DFT results

Compound  Space group  Case  Theory  Remark  Surface energy [J m⁻²]  measured
Al4CaCu(041) surface  #63  -  r²SCAN+rVV10  -  1.18  -
NbW4(110) surface  #12  -  r²SCAN  -  3.60  -
Rb2WO4  C2/m  (001) surface  r²SCAN+rVV10  -  0.29  -
Sr3Cu4Zn4  Immm  (121) surface  r²SCAN  -  0.73  -
Cd3Zr5(102) surface  #123  -  r²SCAN  -  1.64  -
As2CaZn2(10-12) surface  #164  -  r²SCAN+rVV10  -  0.83  -
Sc2Ni4Ga3  Cmce  (131) surface, no spin  r²SCAN  -  1.68  -
Au2PdY(111) surface  #123  -  r²SCAN  -  0.84  -
AuBPt3(11-20) surface  #189  -  r²SCAN  -  1.37  -
P3Sc7(10-11) surface  #186  -  r²SCAN+rVV10  -  1.49  -
CuPt-ordered Ga2AsP  R3m  (01-15) surface  r²SCAN+rVV10  may be polar  1.20  -
Li3PrS3(10-11) surface  #148  -  r²SCAN  -  0.54  -
F6KMoTl2(100) surface  #225  -  r²SCAN+U  -  0.22  -
HfO6Ti2(11-2) surface  #12  -  r²SCAN  perhaps lowered by a distortion  1.01  -
ZnTe (zinc telluride)  -  (100) facet  r²SCAN  -  0.45  ZnTe (F-43m): surface energy 0.56 J/m² ((110) face, fracture energy, fracture experiments)
ordered Mg0.5Zn0.5SnAs2(103) surface  #82  -  r²SCAN+rVV10  -  0.85  -
Cu2La3(10-1) surface  #12  -  r²SCAN  -  0.77  -
In2Ge2O7  C2/m  (53-4) surface  r²SCAN  -  1.19  -
AsCoNb(100) surface  #62  -  r²SCAN  -  1.89  -
Ba5Bi3O(110) surface  #69  -  r²SCAN  -  0.45  -
Cl8In2Mn3(100) surface  #12  -  r²SCAN  -  0.04  -
Sb8Te3  R-3m  (0001) surface  r²SCAN+rVV10  -  0.21  -
Hf2HgPd3(112) surface  #99  -  r²SCAN  -  1.76  -
GaRhTh(20-21) surface  #189  -  r²SCAN  -  1.36  -
CdCsCuS2(010) surface  #67  -  r²SCAN  -  0.26  -
zircon scandium vanadate(101) surface  -  -  r²SCAN  -  0.83  -
ordered Mg0.75Cd0.25Te(110) surface  #215  -  r²SCAN  -  0.36  -
Al2As2CaO7(0001) surface  #155  -  r²SCAN  -  0.82  -
Ge4Ni4Sc3(013) surface  #71  non-spin-polarized  r²SCAN+rVV10  -  1.98  -
Dy (dysprosium)  #194  (20-23) facet  r²SCAN+rVV10  -  1.27  -
IO5Sm(10-2) surface  #15  -  r²SCAN+rVV10  -  0.94  -
TlFeMo2O8  P-3m1  (10-12) surface  r²SCAN  perhaps lowered by a distortion  0.26  -